DFT results

1. K2PdSe2 (Immm): r²SCAN+rVV10 density 4.30 g/cc, energy relative to the most stable decomposition products -63 meV/atom, cohesive energy 3.39 eV per atom
2. Ba5B3N6 (Im-3m): r²SCAN+rVV10 density 5.00 g/cc, cohesive energy 5.36 eV per atom, density of states at the Fermi level 0.616 per eV per atom
3. CsInTe₂ (C2/c): r²SCAN+rVV10 density 4.87 g/cc, energy relative to the most stable decomposition products -66 meV/atom, cohesive energy 3.02 eV per atom
4. InGa₂S₄ (Imm2): r²SCAN+rVV10 density 3.91 g/cc, energy relative to the most stable decomposition products 38 meV/atom, cohesive energy 3.76 eV per atom
5. Mn8Sb16O33 (P1): r²SCAN+U density 5.31 g/cc, energy relative to the most stable decomposition products 26 meV/atom
6. Pd₁₂Cu₃Sb₄ (P6₃/m): DFT-r2SCAN density 10.83 g/cc, energy relative to the most stable decomposition products 57 meV/atom, cohesive energy 4.06 eV per atom, density of states at the Fermi level 0.38 per eV per atom
7. CaNi9Al9 (R3m): DFT-r2SCAN density 5.36 g/cc, energy relative to the most stable decomposition products 44 meV/atom, cohesive energy 4.61 eV per atom, density of states at the Fermi level 0.44 per eV per atom
8. Ti₆Al₂O (Fm-3m): DFT-r2SCAN density 4.40 g/cc, energy relative to the most stable decomposition products 17 meV/atom, cohesive energy 5.14 eV per atom
9. Li4Mn2V3Sb3O16 (Cm): r²SCAN+U density 4.78 g/cc, energy relative to the most stable decomposition products 67 meV/atom
10. SrZnAs₂ (P2₁/m): r²SCAN+rVV10 density 5.48 g/cc, energy relative to the most stable decomposition products 9 meV/atom, cohesive energy 3.29 eV per atom
11. In₂ZrSe₂ (P-3m1): r²SCAN+rVV10 density 6.24 g/cc, energy relative to the most stable decomposition products 114 meV/atom, cohesive energy 4.16 eV per atom, density of states at the Fermi level 0.63 per eV per atom
12. ZrReSi (P-62m): DFT-r2SCAN density 10.56 g/cc, cohesive energy 6.80 eV per atom, density of states at the Fermi level 0.24 per eV per atom
13. A15 wolfram: DFT-r2SCAN density 18.92 g/cc, cohesive energy 7.86 eV per atom, density of states at the Fermi level 0.302 per eV per atom [experiment: density = 19.1 g/cm³ (β (A15, Cr3Si type), pycnometric); W (Im-3m): cohesive energy = 8.8 eV per atom (heat of atomization)]
14. Ba₂CuUO₆ (I4/m): DFT-r2SCAN density 7.51 g/cc, energy relative to the most stable decomposition products 21 meV/atom, cohesive energy 5.88 eV per atom
15. Hf3Os4Sn (P4/mmm): DFT-r2SCAN density 17.34 g/cc, energy relative to the most stable decomposition products 24 meV/atom, cohesive energy 7.41 eV per atom, density of states at the Fermi level 0.02 per eV per atom
16. Rb₃GdLu₂O₆ (P6₃/mcm): DFT-r2SCAN density 7.13 g/cc, cohesive energy 5.58 eV per atom